Crystal	Symmetry	System	Functional	Mean atomic volume [Å3/atom]
InGaP2	P3m1	at 1.5 GPa	SevenNet-0+D3(BJ) (machine-learned potential)	22.3
GeSn4C	Cm	at 4.5 GPa	GGA-PBEsol	23.8
RuAl2	I4/mmm	uniaxially strained by -0.75% along [110]	GGA-PBEsol	13.6
HfRuCu4	F-43m	-	PET-OMat-S (machine-learned potential)	13.4